At the mTASK level, PbAg2GeO4 (space group I222) (at 12 GPa) shows an electron effective mass of 0.68 m₀. According to LDA (VWN), ZrCo2P2 (space group I4/mmm) has a calculated band gap of 0.0 eV.